Simulation summary

Calculations on CeNdO2Cl2 (P4mm) with r²SCAN+U yield an effective mass of conduction electrons within the a–b plane of 1.5 m₀ and an electron effective mass along c of 5.1 m₀.
With r2SCAN meta-GGA, we obtain for the nickel copper silicide Ni$_{14}$CuSi (No. 38) a ρλ along the worst axis of 11.7 ×10⁻¹⁶ Ω m² and a degree of spin polarization of the current of 45 %.
With r2SCAN meta-GGA, we obtain for Hf$_{6}$FeZn$_{2}$ intermetallic (No. 189) an avg. Bader vol. (Hf) of 18.1 Å3, an avg. Bader vol. (Fe) of 20.1 Å3 and an avg. Bader vol. (Zn) of 21.6 Å3.
Calculations on MgCuSn2P4 (I-4) with r2SCAN meta-GGA yield an Im ε$_{inter}$ at ħω = 3 eV of 7.3 and an Im ε$_{inter}$ at ħω = 5 eV of 12.